Simulation summary

a-HfO2 surface, no adsorbates, etch step CHF3(g) → CF2 (near the surface, with no covalent bond to it) + F (on 1 Hf) + H (on 1 O) (CHF3 breaking its C-F bond), periodic surface cell, 1.19 nm² in area; rev-vdW-DF2//r2SCAN+rVV10 (remark: not checked against measurements; one patch of a glass that a learned potential made); activation barrier (from the adsorbed state) 0.53 eV; transition-state energy (relative to the separated reactants) -0.17 eV; reverse barrier 0.23 eV
hydroxylated α-cristobalite SiO2(101) surface with a single-silanol density of 4.9 OH/nm², etch step (*O)3Si(CH3) + F(g) → (*O)3Si(CH2•) + HF(g) (F• taking H), periodic surface cell, 1.63 nm² in area; r2SCAN+rVV10 (remark: this method missed its lab check on barriers; no saddle was found; semilocal DFT tends to lower or remove radicals' barriers); activation barrier (from the start of the path) 0.00 eV; overall barrier (largest rise from any state to a later one, desorption included) 0.62 eV
Si(100)-(2×1) slab fully H-capped at the dimers, one H per dimer atom, etch step (*Si)2(*SiH)SiH + HF(g) + H2O(g) → (*Si)2(*SiH)SiF + H2(g) + H2O(g) (HF replacing H, with H2O as the proton's relay), periodic surface cell, 1.18 nm² in area; HSE06-D3(BJ)//r2SCAN+rVV10 (remark: r2SCAN+rVV10 missed its lab check on barriers); activation barrier (from the adsorbed state) 1.21 eV; transition-state energy (relative to the separated reactants) 0.55 eV; reverse barrier (from the adsorbed products) 1.78 eV; overall barrier (largest rise from any state to a later one, desorption included) 1.21 eV
chlorine-passivated silicon (001) surface with 2×1 periodicity, reaction Ge (second layer) + Si (top layer) → Ge (top layer) + Si (second layer) (direct exchange between the top two layers; the two bonded atoms swap places directly, with no adatom or vacancy to help), slab model with a 2.36 nm² lateral cell; rev-vdW-DF2//r2SCAN+rVV10 (remark: not checked against measurements); activation barrier 3.21 eV; reverse barrier 2.90 eV
clean Cu(111) surface, reaction Ru(EtCp)(dmpd) → Ru(EtCp)* + dmpd* (Ru(EtCp)(dmpd) = (2,4-dimethylpentadienyl)(ethylcyclopentadienyl)ruthenium), 0.88 nm² of surface per supercell; rev-vdW-DF2//r2SCAN+rVV10 (remark: r2SCAN+rVV10 missed its lab check on barriers; a higher saddle may lie on the way; a structure isn't fully relaxed; crowded by its periodic images; the saddle covers only part of the step); activation barrier (from the adsorbed state) 1.53 eV; transition-state energy (relative to the separated reactants) 0.63 eV
β-Si3N4(0001) with 6.0 NH2 and 6.0 NH per nm², etch step F2(g) → 2 F (near the surface, with no covalent bond to it), with none of the surface's bonds parted (the first reaction of F2 near the Si-N back bond of (*N)2SiF2; once the site has reacted with 1 HF; the site also has a dative bond to *NH2), 1.50 nm² cell; r2SCAN+rVV10 (remark: this method missed its lab check on barriers; another bond may react more easily; no saddle was found); activation barrier (from the start of the path) 0.00 eV
amorphous Al2O3 with 7.2 OH per nm², reaction SiH2Cl2 → SiH2Cl* + Cl*, 1.11 nm² cell; HSE06-D3(BJ)//r2SCAN+rVV10 (remark: r2SCAN+rVV10 missed its lab check on barriers; includes a surface proton's move; one patch of a glass that a learned potential made; other bonds change too; the slab has a lower form); activation barrier (from the adsorbed state) 0.54 eV
glassy HfAl2O5, reaction Hf-O + H2O → Hf-OH + H-O of one molecule with one Hf-O bond, a single bond of length 2.07 Å selected for low TS energy, target Hf bound to 7 O, departing O bound to 2 Al plus 1 Hf at 103° and 104° from the bond; r2SCAN on r2SCAN+rVV10 geometries (remark: barely checked against measurements; a learned potential made the glass; other bonds change too; probably about 0.2 eV too low, to judge by coupled cluster on molecules; the search is unsure in glasses with a metal; the attacked bond doesn't fully break); activation barrier (from the molecule's lowest state beside the bond) 0.41 eV
GaN(10-10) surface with one OH on every surface Ga atom and one H on every surface N atom, etch step *Ga + *OH + HI(g) → *Ga-I + H2O(g) (HI turning OH into H2O), simulation box with 0.99 nm² in-plane area; HSE06-D3(BJ)//r2SCAN+rVV10 (remark: not checked against measurements; a higher saddle may lie on the way; no saddle was found); activation barrier (from the start of the path) 0.30 eV; overall barrier (largest rise from any state to a later one, desorption included) 0.30 eV
H-covered GaN(0001), with one Si atom in the nearest like top site that isn't bonded to the site, reaction H* + H* → H2(g) (recombinative desorption) at two neighbouring top atoms (Ga-H and Ga-H), H coverage of 3/4 monolayer, surface supercell of 1.05 nm²; HSE06-D3(BJ)//r2SCAN+rVV10 (remark: r2SCAN+rVV10 missed its lab check on barriers); activation barrier 2.16 eV; reverse barrier (from the adsorbed products) 0.07 eV
otherwise H-covered Ge(001) with a (2×1) reconstruction, reaction NH3(g) → NH2* + H* (dissociative adsorption) at the two atoms of one dimer (bare Ge and bare Ge), slab model with a 2.56 nm² lateral cell; HSE06-D3(BJ)//r2SCAN+rVV10 with a ωB97M-V cluster correction (remark: r2SCAN+rVV10 missed its lab check on barriers); activation barrier (from the adsorbed state) 1.45 eV; transition-state energy (relative to the separated reactants) 0.28 eV; reverse barrier 1.48 eV
pristine TiN(100), reaction MeSH → SMe* + H* (by S-H scission, with the H going to the surface's N; MeSH = methanethiol), 1.16 nm² of surface per supercell; optB88-vdW//r2SCAN+rVV10 (remark: r2SCAN+rVV10 missed its lab check on barriers); activation barrier (from the adsorbed state) 0.37 eV; transition-state energy (relative to the separated reactants) -0.41 eV
H-passivated Si(001)-(2×1) with one Ga atom immediately below the reaction site, reaction H* + H* → H2(g) (recombinative desorption) at neighbouring atoms of two dimers in one row (Si-H and Si-H), slab model with a 2.36 nm² lateral cell; rev-vdW-DF2//r2SCAN+rVV10 (remark: r2SCAN+rVV10 missed its lab check on barriers); activation barrier 1.85 eV; reverse barrier (from the adsorbed products) 0.45 eV
AlN(10-10), with one NH2 on each top Al and one H on each top N, reaction N-AlMe2* + NH3 + NH3 → N-AlMe(NH2)* + CH4 + NH3 (co-reactant's ligand exchange; following N-H* + AlMe3 → N-AlMe2* + CH4; the grafted Al is bonded to one N and one NH2 of the surface), 0.93 nm² cell; RPBE//r2SCAN+rVV10 (remark: r2SCAN+rVV10 missed its lab check on barriers; a higher saddle may lie on the way); activation barrier (from the adsorbed state) 1.49 eV; transition-state energy (relative to the separated reactants) 1.49 eV; reverse barrier (from the adsorbed products) 2.44 eV
clean (110) surface of GaP, reaction AsH3(g) → AsH2* + H* (dissociative adsorption; AsH2 goes to the Ga atom and H to the P atom) at two bonded surface atoms (bare Ga and bare P), simulation box cross-sectional area: 1.25 nm2; RPBE//r2SCAN+rVV10 (remark: r2SCAN+rVV10 missed its lab check on barriers); activation barrier (from the adsorbed state) 1.05 eV; transition-state energy (relative to the separated reactants) 0.96 eV; reverse barrier 1.35 eV
amorphous Zn2SiO4, reaction Si-O + H2O → Si-OH + H-O of one molecule with one Si-O bond, at the bond with the lowest transition state found; r2SCAN on r2SCAN+rVV10 geometries (remark: barely checked against measurements; a learned potential made the glass; probably about 0.2 eV too low, to judge by coupled cluster on molecules; the search is unsure in glasses with a metal; the molecule may have easier ways to react; includes the molecule's move from another atom, where it may react more easily); activation barrier (from the molecule's lowest state beside the bond) 0.79 eV
pristine wurtzite ZnO(10-10), reaction SiMe3(NMe2) → SiMe3* + NMe2* (dissociative adsorption), slab model with a 1.34 nm² lateral cell; r2SCAN+rVV10 (remark: this method missed its lab check on barriers); activation barrier (from the adsorbed state) 0.68 eV; transition-state energy (relative to the separated reactants) -1.00 eV
clean W(110) surface, reaction C5HF6O2* + H2O → Hhfac + OH* at a full inhibitor layer of hexafluoroacetylacetone (enol) (bound by Hhfac → C5HO2F6* + ½ H2; 2.0 per nm²), 1.48 nm² of surface per supercell; optB88-vdW//r2SCAN+rVV10 (remark: r2SCAN+rVV10 missed its lab check on layers' densities and losses); activation barrier (from the adsorbed state) 0.64 eV; transition-state energy (relative to the separated reactants) -0.39 eV; reaction energy (from the separated reactants to the adsorbed products) -0.57 eV; reaction energy (from the separated reactants to the separated products) 2.67 eV; desorption energy of the gaseous product 3.24 eV